## BiPSe4 (#8)
GGA-PBE results
theoretical minimum vertical band gap: 0.693 eV

## Mg2CdZnO4 (#156)
DFT-LDA results
incompressibility: 126 GPa

## Ge2Ga2Te5 (#164), under biaxial strain of -0.8% in the (0001) plane
DFT-LDA results
remark: doubtful
N(E) within ~0.2 eV of E_F: 0.402 states/eV per atom

## Al4PAs3 (#9)
SCAN results
direction-averaged hole mass m_h (harmonic mean): 0.274 mₑ